DFT results

Calculations on rock-salt MgO with 1 Al for Mg and 1 Li for Mg in 16 formula units (lowest arrangement found, stress-free, space group I4/mmm, pseudocubic axes a ≤ b ≤ c) with PBEsol on r2SCAN+rVV10 geometries (remark: not checked against measurements) yield an average a-axis dynamical effective charge of aluminum of 2.89 e, a ⟨Z*$_{bb}$⟩ of Al of 2.89 e, an average Born effective charge of Al along the c axis of 2.74 e, an average a-axis dynamical effective charge of oxygen of -1.96 e, a ⟨Z*$_{bb}$⟩ of O of -1.96 e and an average Born effective charge of O along the c axis of -1.96 e.